First-principles data

Formula, Space group, System, Theory, Remark, Result
beta-silicon nitride, "P6₃/m, No. 176", "As-on-N substitution (As_N), in its lowest form at each charge", HSE06, its two charges lie on unlike sites or axes; not checked against measurements, ε(+2/0) − E_VBM at ΔV/V = -1.5% (hydrostatic) 1.613 eV; ε(+2/0) − E_VBM at ΔV/V = +1.5% (hydrostatic) 1.675 eV; thermodynamic transition level ε(+2/0) relative to the valence band maximum under -2% biaxial strain in the (001) plane 1.261 eV; thermodynamic transition level ε(+2/0) relative to the valence band maximum under +2% biaxial strain in the (001) plane 2.047 eV; ε(+2/0) − E_VBM for the lowest-energy orientation under [100] uniaxial stress at -1% strain 1.506 eV; ε(+2/0) − E_VBM for the lowest-energy orientation under [100] uniaxial stress at +1% strain 1.634 eV
rock-salt MgO with 2 Sr for Mg in 16 formula units, -, "one quasi-random cell, stress-free, space group Fmmm, pseudocubic axes a ≤ b ≤ c, single domain at 0 K and fixed strain", PBEsol, "the same calculation in r2SCAN+rVV10 missed its lab check; r2SCAN+rVV10 misses the rise in permittivity seen in real (Be,Mg)O films", lowest principal value of the static dielectric constant κ 15.3; second-largest principal static dielectric constant 18.5; static dielectric constant κ along the highest-permittivity principal axis 20.0
OH-terminated amorphous Al₂O₃ (7.2 OH nm⁻²), -, "reaction MoCl5 → MoCl4* + Cl* at a full inhibitor layer of trichloro(propyl)silane (bound by Si(nPr)Cl3 + H* → SiC3H7Cl2* + HCl; 2.7 per nm²), less one molecule per cell,, 1.11 nm² cell", rev-vdW-DF2//r2SCAN+rVV10, not checked against measurements; one patch of a glass that a learned potential made; the slab has a lower form, "apparent barrier (transition state vs. separated reactants) 0.00 eV; energy barrier with respect to the adsorbed state 1.15 eV; ΔE_TS = E_TS(with inhibitor) − E_TS(without inhibitor), best site on each surface 1.41 eV; energy change of reaction from isolated reactants to adsorbed products -0.46 eV"
Y adatom on freestanding 1T-PtSe₂ (monolayer) with an isolated Pt vacancy, -, -, rev-vdW-DF2 on r2SCAN+rVV10 geometries, the same calculation in r2SCAN+rVV10 missed its lab check; may not be converged; the atom pulls one of the sheet's from its place, penetration transition-state energy vs. free atom -5.01 eV; relative energy of the pass-through transition state (zero: adatom on pristine sheet) -0.73 eV
wurtzite-type ZnO containing Y at 8.33% of cation sites and charge-balancing cation vacancies at 4.17% of cation sites, -, "stress-free, one quasi-random Zn42Y4O48 cell, single domain", PBEsol, not checked against measurements, stiffness matrix element C11 162 GPa; stiffness matrix element C12 99 GPa; stiffness matrix element C13 92 GPa; stiffness matrix element C33 182 GPa; stiffness matrix element C44 33 GPa
monoclinic HfO2, P21/c, "N on O's site next to interstitial H, charge +2, at a 3-fold site of O, C1 symmetry, local vibrational mode: the highest of 3, mainly a stretch of N-H", RPBE at r2SCAN's lattice, -, ω_harm 3343 cm-1
amorphous SiO2 with 4.1 OH per nm², -, "Si atom (in C6H16NSi; bonded to N and 2 C, and to O of the surface) of the adsorbed product of the step O-H* + SiMe3(NEt2) → O-SiMe2(NEt2)* + CH4, coverage 0.69 per nm²", r2SCAN on r2SCAN+rVV10 geometries, "one small patch, and a learned potential made the glass; the surface is metastable, as it has a lower form; the product may have lower forms", Si Bader charge (ground state) 2.96 e; q_Bader(Si) with the core hole (hole charge included) 2.49 e; increase in the adsorbate's Bader electron population with the core hole (an overestimate of the charge transfer) 0.20
clean (110) surface of molybdenum, -, "reaction MoCl5 → MoCl4* + Cl* at a full inhibitor layer of (dimethylamino)trimethylsilane (bound by SiMe3(NMe2) → SiC5H14N* + ½ H2; 2.0 per nm²), less one molecule per cell,, 1.54 nm² cell, gas at 10 Pa", transition-state theory on optB88-vdW//r2SCAN+rVV10, not checked against measurements; an upper limit; with estimated vibrations, "log10 of the site-normalised net rate (s⁻¹) at 250 °C, parallel reactions not considered 4.1; log10 of the site-normalised net rate (s⁻¹) at 400 °C, parallel reactions not considered 4.1; log10 of the site-normalised net rate (s⁻¹) at 550 °C, parallel reactions not considered 4.0"
wurtzite AlN with Y on 25% of the cation sites, -, "stress-free, one quasi-random Al36Y12N48 cell", HSE06, the same calculation in r2SCAN+rVV10 missed its lab check, high-frequency dielectric constant perpendicular to the c axis 4.75; ε_∞ parallel to c 4.85
Si₄O₅N₂ on (001)-oriented Si, -, Si atom (bonded to 2 O at 1.62 to 1.66 Å and 2 Si at 2.38 to 2.50 Å; 0.5 Å into the Si from the interface) in a stack, HSE06, one small model of the interface, "silicon partial atomic charge (IAO scheme, ground state) 1.08 e"
H-free amorphous silicon oxycarbide with 9 at.% C (Si₄₂C₁₀O₆₄ model), -, "reaction Si-C + NH3 → Si-NH2 + H-C of one molecule with one Si-C bond, at one 2.05 Å bond picked for a low transition state, with the attacked Si bonded to 2 O and 2 C, and the leaving C to 4 Si at angles of 100°, 101° and 113° to the bond", PBE0-D3(BJ) on r2SCAN+rVV10 geometries, the glass is a bond-switching model, "calculated supercell bandgap at the Γ point prior to insertion of the molecule 6.71 eV; calculated reactant-state energy gap of the cell at the Gamma point (molecule alongside) 6.45 eV; calculated E_g (Γ point, TS) 5.59 eV; calculated supercell band gap at Γ in the product state 6.59 eV"
cubic BAs, F-43m, "interstitial Mg, charge +2, no free-carrier scattering, 1e20 defects/cm³", PBEsol (partly with r2SCAN force constants) + T-matrix and Boltzmann transport, "the same calculation in r2SCAN missed its lab check on dopants that give free carriers; from a small supercell, whose images affect the defect strongly", "κ_L (300 K, massless defect, IFC perturbation only) 178 W/m·K"
gaseous InMe2(NH2)⁺, -, "doublet, cation of: amidodimethylindium", ωB97X-D3(BJ), -, central atom–ligand distance d(In–C) 2.093 Å; distance between In and N 2.397 Å; C–In–C angle 163 degrees; C–In–N angle 98 degrees
"clean Si(001)-(2×1) with a single substitutional C in the top layer, at the nearest equivalent site not directly bonded to the reaction site", -, "reaction Si2H6(g) → Si2H5* + H* (dissociative adsorption) at the two atoms of one dimer (bare Si and bare Si), 2.36 nm² cell", r2SCAN+rVV10, not checked against measurements, E_ads of the unreacted molecule (negative = bound) -0.61 eV; energy change on going from the separated reactants to the product -2.49 eV
InAs (indium(III) arsenide), -, "C-on-As substitution (C_As), with the pure elements as reservoirs", rev-vdW-DF2 with HSE06 band edges, not checked against measurements, "E_form (E_F at midgap) 3.00 eV; energetically most favorable charge state, Fermi level halfway between VBM and CBM -1 e"
one N atom replacing one O atom in a-InGaZnO₄ at a reduced density of 4.75 g/cm³, -, "at an O site originally bonded to Ga at 1.84 Å, In at 2.04 Å, In at 2.11 Å", HSE06, "a learned potential made the glass; not checked against measurements, and a related check on crystals missed; a single hole may be bound too weakly; one site in one model", trap depth E_c − E_t (+1/0) 1.58 eV; trap depth E_c − E_t (0/-1) 0.70 eV; trap level E_t − E_v (+1/0) 0.94 eV; trap level E_t − E_v (0/-1) 1.82 eV
Al vacancy on Al-terminated D023 Al3Zr(110), -, "ideal cut, lowest-energy termination", PBEsol, not checked against measurements, "effective formation energy (stoichiometric bulk reference, 300 °C) 0.71 eV"
amorphous fluorinated silicon oxide (SiOF) with 7 at.% fluorine (simulation cell Si₃₆F₈O₆₈), -, "one Ar atom, at one cell's lowest site, centred 3.13 Å from the nearest atom of the undisturbed glass, closest contact Ar to O 3.19 Å, at rest", r2SCAN+rVV10, the glass is a bond-switching model, rigid-host harmonic ω_max of the guest 80 cm-1; harmonic wavenumber ν̃ of the 2nd highest guest mode in a rigid glass matrix 60 cm-1; 3rd highest guest harmonic frequency in the frozen-host approximation 30 cm-1
rock-salt lanthanum monoselenide, -, -, PBEsol + Boltzmann transport with electron-phonon scattering, "the same calculation in r2SCAN missed its lab check; without dispersion, so weakly bound layers or chains may lie too far apart", "intrinsic (phonon-limited) resistivity ρ at 295 K 17.7 micro-ohm cm; λ_mfp at 295 K, from ρλ/ρ_e-ph 6.73 nm"
intermediate in the gas-phase formation of Nb(CH₃O)₄Cl and SiH₂ClOCH₃ from Nb(CH₃O)₅ and SiH₂Cl₂ via ligand exchange, -, "singlet, with both the old and the new bonds", PBE0-D3(BJ)//ωB97X-D3(BJ), not checked against measurements, relative enthalpy ΔH at 298 K (isolated reactants taken as zero) -38.2 kJ/mol
diamond-cubic Ge, Fd-3m, "P on Ge's site next to interstitial O, at the measured lattice, charge +1", r2SCAN, -, QTAIM charge of a single Ge atom 3.9 Å away from the defect centre 0.01 e; average net Bader charge of 2 germanium atoms at a distance of 4.0 Å from the defect centre -0.01 e; average net Bader charge of 2 germanium atoms at a distance of 4.3 Å from the defect centre 0.02 e; average net Bader charge of 2 germanium atoms at a distance of 4.4 Å from the defect centre -0.01 e; QTAIM charge of a single Ge atom 4.5 Å away from the defect centre 0.00 e
"Si(100)-(2×1), with one F on each dimer atom", -, "etch step (*Ge)2SiF2 → the surface without it + SiF2(g) (SiF2 leaving; once the site has reacted with 1 F2; Ge in place of three of the site's Si neighbours), 1.18 nm² cell", rev-vdW-DF2//r2SCAN+rVV10, not checked against measurements, "reaction energy to the adsorbed products, before desorption 1.88 eV"
first transition state in the aqueous cleavage of the Si-O bond of Si(OH)2-O in the ring Si(OH)2O(Si(OH)2O)3 (a cluster model of SiO2) by water (helped by H3PO4), -, "3 further explicit waters, etchant at 1 mol/L, associative path; at this point: Si-O forms", ωB97M-V/SMD//B3LYP-D4, -, WBI(Si–O_leaving) 0.60; central Si atomic charge (IAO) 1.91 e; IAO atomic charge on the departing O atom -1.01 e; forming-bond Si–O Wiberg index 0.21
RuOCp adsorbed on Ru(0001), -, -, rev-vdW-DF2, this method missed its lab check, "formation energy (reference phases: Ru(s), CH₄(g), H₂O(g), H₂(g)) 4.98 eV"
a-SiCN:H with 39 at.% H (modeled as Si₃₆N₂₂C₂₈H₅₄), -, "reaction Si-H + HCl → Si-Cl + H2 of one molecule with one Si-H bond, lowest found in a search over such bonds", r2SCAN+rVV10, "barely checked against measurements; the glass is a bond-switching model; probably about 0.2 eV too low, to judge by coupled cluster on molecules", saddle-point energy (isolated molecule + pristine glass taken as zero) 0.56 eV
Al(CH₃CH(CH₂)CH₃)F* → AlF* + CH₃CH(CH₂)CH₃* on the Al-terminated RuAl(100) surface, -, -, rev-vdW-DF2, -, d(Al–C) at the transition state for the bond being cleaved 2.61 Å; TS imaginary mode frequency with a frozen slab (absolute value) 73 cm-1; q_Bader(ads) at the TS -1.26 e; zero-point energy correction to the forward activation energy -0.06 eV
AlN(101̄0) with one NH₂ adsorbed at each top-layer Al site and one H at each top-layer N site, -, "O atom (in C3H9AlNO; bonded to C and Al; accepting 2 H bonds from N) of the adsorbed product of the step N-AlMe(OiPr)* + NH3 → N-Al(NH2)(OiPr)* + CH4 (earlier: AlMe2(OiPr) monomer binds at N-H and loses Me as CH4), coverage 1.08 per nm²", PBEsol ΔSCF on r2SCAN+rVV10 geometries, "its lab check passed, but had no case like this; the product may have lower forms", oxygen 1s ionisation energy referred to the adsorbate-free surface's vacuum level after calibration against a single measured line 535.43 eV
the gas-phase dissociation BH2(OH) → BH(OH) + H, -, -, B2GP-PLYP-D3(BJ)//ωB97X-D3(BJ), not checked against measurements, bond dissociation energy at 0 K 4.35 eV
Si2N2O, Cmc21, "vacancy of O, charge -1, spin 1/2, about C1 symmetry, nucleus: Si with 1 O at 1.64 Å and 3 N at 1.72 to 1.74 Å, 3.18 Å from the atom with the most spin", r2SCAN on HSE06 geometries, -, Voronoi spin population of the atom 0.014 electrons
amorphous indium gallium oxide with an atomic In:Ga ratio of 3:1, -, "O atom (bonded to 4 In; 3.49 Å from the defect) at interstitial H (charge +1; as a hydroxyl; nearest metals In at 2.7 Å, In at 2.8 Å, In at 2.8 Å, Ga at 3.0 Å and In at 3.2 Å)", LAK on r2SCAN geometries, such values missed their lab check; a learned potential made the glass; includes a lasting rearrangement of the glass, ¹⁷O quadrupolar coupling constant C_Q -2.38 MHz
wurtzite AlN co-doped with Be (16.7% of cation sites) and Ge (16.7% of cation sites), -, "stress-free, one quasi-random Al32Be8Ge8N48 cell, single domain", HSE06, not checked against measurements, stiffness matrix element C11 394 GPa; stiffness matrix element C12 128 GPa; stiffness matrix element C13 102 GPa; stiffness matrix element C33 385 GPa; stiffness matrix element C44 119 GPa
clean (110) surface of tungsten, -, "reaction HfCl4 → HfCl3* + Cl* at a full inhibitor layer of trichloro(propyl)silane (bound by Si(nPr)Cl3 → SiC3H7* + 3 Cl*; 1.3 per nm²), 1.48 nm² cell, gas at 10 Pa", transition-state theory on optB88-vdW//r2SCAN+rVV10, "not checked against measurements; from a constrained structure, not a true saddle; the inhibitors move aside, over an unknown barrier; with estimated vibrations", log10 of the reverse rate constant in s⁻¹ at 250 °C 7.4; log10 of the reaction probability per surface collision at 250 °C -0.3